Computed values

Calculations on rhombohedral V5C4N [R-3m] with DFT (r2SCAN) yield an elastic tensor component C33 of 584.7 GPa, an elastic tensor component C44 of 217.9 GPa, a ν (Hill average) of 0.229, a longitudinal acoustic velocity (polycrystalline average) of 10.10 km s⁻¹, a transverse acoustic velocity vT in polycrystalline form of 5.984 km s⁻¹ and an elastic Debye temperature θD of 954.0 K. With DFT (r2SCAN), we obtain for Ti2ZrCo3 [P4/mmm] an elastic tensor component C33 of 328.7 GPa, an elastic tensor component C44 of 50.22 GPa, a ν (Hill average) of 0.355, a longitudinal acoustic velocity (polycrystalline average) of 5.922 km s⁻¹, a transverse acoustic velocity vT in polycrystalline form of 2.809 km s⁻¹ and an elastic Debye temperature θD of 392.7 K. Calculations on tetragonal SrCdO2 (strontium cadmium oxide) [P4/mmm] with DFT (r2SCAN) yield an elastic tensor component C33 of 218.3 GPa, an elastic tensor component C44 of 56.05 GPa, a ν (Hill average) of 0.273, a longitudinal acoustic velocity (polycrystalline average) of 5.526 km s⁻¹, a transverse acoustic velocity vT in polycrystalline form of 3.090 km s⁻¹ and an elastic Debye temperature θD of 413.5 K. Calculations on hexagonal AlNaAsH [P63mc] with DFT (LDA) yield an elastic tensor component C33 of 45.77 GPa, an elastic tensor component C44 of 22.83 GPa, a ν (Hill average) of 0.220, a longitudinal acoustic velocity (polycrystalline average) of 5.110 km s⁻¹, a transverse acoustic velocity vT in polycrystalline form of 3.061 km s⁻¹ and an elastic Debye temperature θD of 386.2 K. With DFT (PBEsol), we obtain for tetragonal CoPtSi (cobalt platinum silicide) [P4/nmm] an elastic tensor component C33 of 377.4 GPa, an elastic tensor component C44 of 52.04 GPa, a ν (Hill average) of 0.375, a longitudinal acoustic velocity (polycrystalline average) of 5.149 km s⁻¹, a transverse acoustic velocity vT in polycrystalline form of 2.305 km s⁻¹ and an elastic Debye temperature θD of 334.0 K. Calculations on trigonal W4Ta2C3N3 [P3m1] with DFT (PBEsol) yield an elastic tensor component C33 of 855.9 GPa, an elastic tensor component C44 of 220.5 GPa, a ν (Hill average) of 0.240, a longitudinal acoustic velocity (polycrystalline average) of 6.705 km s⁻¹, a transverse acoustic velocity vT in polycrystalline form of 3.921 km s⁻¹ and an elastic Debye temperature θD of 592.4 K. With DFT (r2SCAN), we obtain for tetragonal intermetallic Nb8Fe [I4/mmm] an elastic tensor component C33 of 283.3 GPa, an elastic tensor component C44 of 33.46 GPa, a ν (Hill average) of 0.382, a longitudinal acoustic velocity (polycrystalline average) of 5.366 km s⁻¹, a transverse acoustic velocity vT in polycrystalline form of 2.349 km s⁻¹ and an elastic Debye temperature θD of 306.6 K. With DFT (r2SCAN), we obtain for tetragonal intermetallic SrPd2CdAl [I-4m2] an elastic tensor component C33 of 111.5 GPa, an elastic tensor component C44 of 24.13 GPa, a ν (Hill average) of 0.376, a longitudinal acoustic velocity (polycrystalline average) of 3.885 km s⁻¹, a transverse acoustic velocity vT in polycrystalline form of 1.731 km s⁻¹ and an elastic Debye temperature θD of 208.9 K. Calculations on rhombohedral intermetallic Au3Cu2 [R-3m] with DFT (r2SCAN) yield an elastic tensor component C33 of 172.9 GPa, an elastic tensor component C44 of 17.10 GPa, a ν (Hill average) of 0.428, a longitudinal acoustic velocity (polycrystalline average) of 3.408 km s⁻¹, a transverse acoustic velocity vT in polycrystalline form of 1.208 km s⁻¹ and an elastic Debye temperature θD of 164.1 K. Calculations on trigonal CsK2F3 (cesium potassium fluoride) [P-3m1] with vdW-DF-cx yield an elastic tensor component C33 of 43.31 GPa, an elastic tensor component C44 of 21.66 GPa, a ν (Hill average) of 0.264, a longitudinal acoustic velocity (polycrystalline average) of 3.814 km s⁻¹, a transverse acoustic velocity vT in polycrystalline form of 2.161 km s⁻¹ and an elastic Debye temperature θD of 257.2 K. With hybrid DFT (HSE06), we obtain for tetragonal intermetallic TaZr4W5 [P4/mmm] an elastic tensor component C33 of 227.7 GPa, an elastic tensor component C44 of 50.00 GPa, a ν (Hill average) of 0.391, a longitudinal acoustic velocity (polycrystalline average) of 4.234 km s⁻¹, a transverse acoustic velocity vT in polycrystalline form of 1.792 km s⁻¹ and an elastic Debye temperature θD of 229.1 K. Calculations on tetragonal intermetallic Mo3Ru4Ti [I4/mmm] with DFT (r2SCAN) yield an elastic tensor component C33 of 367.9 GPa, an elastic tensor component C44 of 95.05 GPa, a ν (Hill average) of 0.358, a longitudinal acoustic velocity (polycrystalline average) of 6.020 km s⁻¹, a transverse acoustic velocity vT in polycrystalline form of 2.833 km s⁻¹ and an elastic Debye temperature θD of 387.6 K.